Simulation summary

1. orthorhombic Sc5Mn2C7 (space group Cmmm): DFT-r2SCAN mean atoms-in-molecules (AIM) charge on Sc 1.67 e, mean atoms-in-molecules (AIM) charge on Mn 0.76 e, mean atoms-in-molecules (AIM) charge on C -1.41 e
2. monoclinic CuAg2Zn8 (space group C2/m): DFT-r2SCAN mean atoms-in-molecules (AIM) charge on Cu -0.20 e, mean atoms-in-molecules (AIM) charge on Ag -0.31 e, mean atoms-in-molecules (AIM) charge on Zn 0.10 e
3. vergasovaite (Cu3MoO5(SO4)): r2SCAN+U mean atoms-in-molecules (AIM) charge on Cu 1.32 e, mean atoms-in-molecules (AIM) charge on Mo 2.79 e, mean atoms-in-molecules (AIM) charge on S 4.09 e, mean atoms-in-molecules (AIM) charge on O -1.20 e
4. orthorhombic Na3(CO3)2 (space group Pnnm): DFT-r2SCAN mean atoms-in-molecules (AIM) charge on Na 0.90 e, mean atoms-in-molecules (AIM) charge on C 2.39 e, mean atoms-in-molecules (AIM) charge on O -1.24 e
5. monoclinic Y6GeSe2S3 (space group C2/m): DFT-r2SCAN mean atoms-in-molecules (AIM) charge on Y 1.73 e, mean atoms-in-molecules (AIM) charge on Ge -2.19 e, mean atoms-in-molecules (AIM) charge on Se -1.56 e, mean atoms-in-molecules (AIM) charge on S -1.70 e
6. K3Li3As2 (space group R-3m): r2SCAN+rVV10 mean atoms-in-molecules (AIM) charge on K 0.74 e, mean atoms-in-molecules (AIM) charge on Li 0.84 e, mean atoms-in-molecules (AIM) charge on As -2.38 e
7. hexagonal MgTi4GaN2 (space group P-6m2): DFT-r2SCAN mean atoms-in-molecules (AIM) charge on Ti 0.92 e, mean atoms-in-molecules (AIM) charge on Ga -1.00 e, mean atoms-in-molecules (AIM) charge on N -1.94 e
8. NaLiMnTe2 (space group P3m1): r2SCAN+rVV10 mean atoms-in-molecules (AIM) charge on Na 0.85 e, mean atoms-in-molecules (AIM) charge on Li 0.87 e, mean atoms-in-molecules (AIM) charge on Mn 0.94 e, mean atoms-in-molecules (AIM) charge on Te -1.33 e
9. Ba2MnPuS5 (space group Cmc21): r2SCAN+rVV10 mean atoms-in-molecules (AIM) charge on Ba 1.48 e, mean atoms-in-molecules (AIM) charge on Mn 1.18 e, mean atoms-in-molecules (AIM) charge on Pu 1.93 e, mean atoms-in-molecules (AIM) charge on S -1.22 e
10. monoclinic ZnMnCl4 (space group P2/m): r2SCAN+U+rVV10 mean atoms-in-molecules (AIM) charge on Zn 1.22 e, mean atoms-in-molecules (AIM) charge on Mn 1.45 e, mean atoms-in-molecules (AIM) charge on Cl -0.67 e
11. cubic Y12Co6Ge (space group Im-3): DFT-r2SCAN mean atoms-in-molecules (AIM) charge on Y 1.24 e, mean atoms-in-molecules (AIM) charge on Co -1.85 e, mean atoms-in-molecules (AIM) charge on Ge -2.35 e
12. trigonal Cu10GaAl6 (space group P-31m): DFT-r2SCAN mean atoms-in-molecules (AIM) charge on Cu -0.85 e, mean atoms-in-molecules (AIM) charge on Ga -0.66 e, mean atoms-in-molecules (AIM) charge on Al 1.53 e
13. rock-salt CsCl (space group Fm-3m): r2SCAN+rVV10 mean atoms-in-molecules (AIM) charge on Cs 0.85 e, mean atoms-in-molecules (AIM) charge on Cl -0.85 e
14. tetragonal La2CoGa10 (space group I4/mmm): DFT-r2SCAN mean atoms-in-molecules (AIM) charge on La 1.43 e, mean atoms-in-molecules (AIM) charge on Co -0.54 e, mean atoms-in-molecules (AIM) charge on Ga -0.23 e
15. tetragonal BiNiPtO6 (space group P42nm): r2SCAN+U mean atoms-in-molecules (AIM) charge on Bi 2.56 e, mean atoms-in-molecules (AIM) charge on Ni 1.44 e, mean atoms-in-molecules (AIM) charge on Pt 1.89 e, mean atoms-in-molecules (AIM) charge on O -0.98 e
16. orthorhombic RbMgInO3 (space group Cmcm): DFT-r2SCAN mean atoms-in-molecules (AIM) charge on Rb 0.80 e, mean atoms-in-molecules (AIM) charge on Mg 1.75 e, mean atoms-in-molecules (AIM) charge on In 1.84 e, mean atoms-in-molecules (AIM) charge on O -1.46 e